Calculated properties

a-Al2O3 with an OH site density of 7.2 sites/nm², reaction OH* + triazole → C2H2N3* + H2O (triazole = 1,2,4-triazole), 1.11 nm² surface unit cell by r²SCAN+rVV10 (remark: not checked against measurements; one patch of a glass that a learned potential made; other bonds change too; the slab has a lower form) => reaction energy (from the separated reactants to the adsorbed products) -0.66 eV, reaction energy (from the separated reactants to the separated products) 0.06 eV, desorption energy of the gaseous product 0.72 eV
hexagonal zirconium monophosphide, crystal structure from r2SCAN by r2SCAN => ballistic conductance per area (across the (0001) plane) 0.234 ×10¹⁵ S/m², ballistic conductance per area (across the (10-10) plane) 0.325 ×10¹⁵ S/m², ballistic conductance per area (across the (11-20) plane) 0.333 ×10¹⁵ S/m², ballistic conductance per area (across the (10-11) plane) 0.321 ×10¹⁵ S/m²
gaseous C2H4Cl6Ge2 (SMILES [Cl][Ge]([Cl])([Cl])[CH2][CH2][Ge]([Cl])([Cl])[Cl]), from the crystal with space group P21/c, 2 formula units per primitive cell, hypothetical packing copied from the Si analogue by rev-vdW-DF2 => dipole moment 0.00 D, lowest harmonic wavenumber 13 cm-1, mean Ge-Cl bond length 2.151 Å, mean Ge-C bond length 1.960 Å
freestanding anatase (I41/amd) TiO2 (112) slab with 6 cation layers, relaxed in-plane lattice parameters, as-cut surface areas, clean surfaces by r²SCAN+rVV10 (remark: not checked against measurements) => mean cation Bader charge in cation layer 1 (counted from the surface, mean of both faces) 2.25 e, mean cation Bader charge in cation layer 2 (counted from the surface, mean of both faces) 2.35 e, mean cation Bader charge in cation layer 3 (counted from the surface, mean of both faces) 2.35 e
amorphous In-Ga-Zn oxide (In:Ga:Zn = 2:2:1), O atom (bonded to 2 In, 1 Ga and 1 Zn at 1.83 to 2.39 Å), defect-free, quenched sample 4 by r2SCAN (remark: such values missed their lab check; a learned potential made the glass) => quadrupole coupling C_Q of ¹⁷O 4.50 MHz, field-gradient asymmetry η 0.59
gaseous bis(benzene)molybdenum (Mo(C6H6)2), C atom (bonded to H, 2 C and Mo; one of 12 alike), isolated-molecule calculation by HSE06 ΔSCF on r²SCAN+rVV10 geometries (remark: its lab check passed, but lacked some of these elements) => core-level C 1s binding energy (from the vacuum level, calibrated to one measured line) 290.00 eV, core-level C 1s binding-energy shift (relative to C bonded to 4 H in gaseous CH4) -0.84 eV
TiN(111), with a full layer of O in the places of the next N, and H on one O in three, reaction O-H* + Hf(NMe2)4 → O-Hf(NMe2)3* + HNMe2 (first ligand exchange), surface cell area 0.93 nm² by r²SCAN+rVV10 (remark: not checked against measurements) => reaction energy (from the separated reactants to the separated products, at the best site found) -1.83 eV
monoclinic HfO2 (space group P21/c), vacancy of O, on the O site with 3 Hf neighbours at a mean 2.08 Å, net spin 1 μB at charge +1 and 0 μB at charge 0, in a metastable form at charge 0 by HSE06 (remark: such barriers missed their lab check, and real ones can be far lower) => classical capture barrier from the configuration-coordinate curves (electron capture at charge +1) 0.11 eV, Marcus capture barrier (electron capture at charge +1) 0.08 eV
bare W(110) surface, surface W atom (bonded to 10 W, and to C of the adsorbate; 0.1 Å above the adsorbate-free surface's top heavy atom; one of 3 alike) beside reacted CoCp(CO)2 (split into C6H5CoO (on W) and CO (on W)), coverage 0.88 × 10¹⁴ cm⁻² by r²SCAN+rVV10 (remark: other products may be lower) => shortest bond length W-W 2.67 Å, longest bond length W-W 3.17 Å, bond length W-C (to the adsorbate) 2.01 Å
the gas-phase reaction Al(hfac)Cl2 → AlCl2 + hfac, hfac: hexafluoroacetylacetonate by a collision-limit estimate on r²SCAN-D4//PBE0-D3(BJ) with Lindemann falloff (remark: not checked against measurements) => log10 of an upper bound on the rate constant in s⁻¹ (300 °C, in 100 Pa of N2) -29.9
an O vacancy near the interface of amorphous Al2O3 on amorphous InGaZn4O7, 5.0 Å into the amorphous InGaZn4O7 from interface 1, at a site bonded to 1 Ga + 3 Zn by TASK (remark: one site in one model; shallow levels aren't counted; includes a wider rearrangement of the stack; a lower structure may be missing) => stable charge with the Fermi level at the VBM of amorphous InGaZn4O7 2 e, stable charge with the Fermi level at the CBM of amorphous InGaZn4O7 0.00 e
orthorhombic Pca2₁ Hf0.5Zr0.5O2, on a (001) polar-phase template at +1% epitaxial strain, in its own energetically favored orientation, one Hf16Zr16O64 quasirandom configuration by PBEsol (remark: not checked against measurements) => energy relative to the polar Pca21 film -4.2 meV per formula unit
reaction Ta(HN(CH3)2)N* → TaN* + HN(CH3)2* on N-terminated ε-TaN(10-11) by harmonic transition-state theory on RPBE//rev-vdW-DF2 => log10 of the forward rate constant in s⁻¹ (200 °C) 4.3, log10 of the forward rate constant in s⁻¹ (300 °C) 5.8, log10 of the forward rate constant in s⁻¹ (400 °C) 6.9, log10 of the backward rate constant in s⁻¹ (300 °C, per site at unit coverages) 5.0
the aqueous cleavage of the Hf-O bond of Hf(OH)3-OSi(OH)3 (a cluster model of a silicate of Hf) by acid hydrolysis with H3O⁺, 3 further explicit waters, etchant at 1 mol/L, hydrolysis by ωB97M-V/C-PCM//B3LYP-D4 (remark: this method missed its lab check; the change with temperature is unreliable; the metal has fewer neighbors than in many solids, so may react far more easily than its film; the metal may hold too few waters; ωB97M-V's barriers on metals are below measured ones; forms with a further bridge, which can be much lower, were left out) => log10 of the Eyring rate per bond in s⁻¹ (80 °C, 1 mol/L of etchant) -0.2, log10 of the Eyring rate per bond in s⁻¹ (160 °C, 1 mol/L of etchant) 2.0
pristine Co(0001), reaction [C5H7O2]* + HfCl4 → Cl* + [C5H7O2]HfCl3* at a full inhibitor layer of acetylacetone (enol) (bound by Hacac → C5H7O2* + ½ H2; 2.7 per nm²), 1.47 nm² surface unit cell by r²SCAN+rVV10 (remark: not checked against measurements; from a constrained structure, not a true saddle) => transition-state energy (relative to the separated reactants) -1.11 eV
the gas-phase dissociative ionization e⁻ + CClBrI → CClI + Br⁺ + 2 e⁻ by PBE0-D3(BJ)//ωB97X-D3(BJ) (remark: not checked against measurements) => thermochemical threshold energy at 0 K 14.33 eV